Computed values

| crystal | space group | system | functional | remark | result |
|---|---|---|---|---|---|
| ordered PtGe₀.₅Si₀.₅(100) | #31 | slab thickness = 5.4 Å | DFT (PBEsol) | - | average DOS within approximately ±0.2 eV of the Fermi level 0.451 states/eV per atom |
| cobalt | - | (001)-oriented film, roughly 14 Å in thickness, outermost Co sites occupied by Rh | DFT (PBEsol) | - | average DOS within approximately ±0.2 eV of the Fermi level 1.428 states/eV per atom; spin polarization near the Fermi level -36.32 %; largest on-site spin moment 1.692 μB |
| Ta₃Ge₅Si(001) | #5 | slab thickness = 6.8 Å | DFT (PBE) | - | average DOS within approximately ±0.2 eV of the Fermi level 0.677 states/eV per atom |
| CdScMgSr | - | (110)-oriented film, roughly 8 Å in thickness, outermost Sr sites occupied by Ba | DFT (PBE) | - | average DOS within approximately ±0.2 eV of the Fermi level 0.997 states/eV per atom |
| ordered W₀.₅Mo₀.₅(100) | #65 | slab thickness = 4.7 Å | DFT (PBE) | - | average DOS within approximately ±0.2 eV of the Fermi level 1.975 states/eV per atom |
| nickel monoaluminide | - | (110)-oriented film, roughly 12 Å in thickness, outermost Al sites occupied by Cu | AM05 | - | average DOS within approximately ±0.2 eV of the Fermi level 0.551 states/eV per atom |
| delafossite CoPdO₂(112̄0) | - | slab thickness = 5.7 Å | DFT (PBEsol) | - | average DOS within approximately ±0.2 eV of the Fermi level 0.774 states/eV per atom |
| AgCeSb₂ | #129 | - | DFT (PBEsol) | doubtful | average DOS within approximately ±0.2 eV of the Fermi level 1.348 states/eV per atom; spin polarization near the Fermi level 78.04 % |
| zirconium trialuminide | - | (100)-oriented film, ca. 8 Å thick | DFT (PBE) | - | average DOS within approximately ±0.2 eV of the Fermi level 0.684 states/eV per atom |
| Ni₄Pd(100) | #12 | slab thickness = 10.8 Å | DFT (PBEsol) | - | average DOS within approximately ±0.2 eV of the Fermi level 1.692 states/eV per atom; spin polarization near the Fermi level -78.01 %; largest on-site spin moment 0.769 μB |
| VTaN | #129 | - | DFT (PBE) | - | average DOS within approximately ±0.2 eV of the Fermi level 0.493 states/eV per atom; Hill-averaged shear modulus GH 150.8 GPa; isotropic Young's modulus in the Voigt–Reuss–Hill (VRH) scheme 383.1 GPa; c11 497.5 GPa; c12 212.8 GPa; c13 166.5 GPa |
| Co₂HfSc(110) | #225 | slab thickness = 6.7 Å | DFT (PBE) | - | average DOS within approximately ±0.2 eV of the Fermi level 0.798 states/eV per atom; largest on-site spin moment 0.015 μB; spin polarization near the Fermi level -0.45 % |
| LiRh2As | Fm-3m | (110) surface, 4.1 Å film | r2SCAN meta-GGA | - | average DOS within approximately ±0.2 eV of the Fermi level 0.645 states/eV per atom |
| ordered W₀.₅Mo₀.₅N(101̄0) | #164 | slab thickness = 7.3 Å | DFT (PBEsol) | - | average DOS within approximately ±0.2 eV of the Fermi level 0.399 states/eV per atom |
| PbAg(110) | #221 | slab thickness = 12.9 Å | revPBE | - | average DOS within approximately ±0.2 eV of the Fermi level 0.370 states/eV per atom |
| Sn₂CGe | #160 | - | DFT (PBEsol) | - | average DOS within approximately ±0.2 eV of the Fermi level 0.194 states/eV per atom; mean Fermi velocity ⟨vF⟩ 4.361 10⁵ m/s |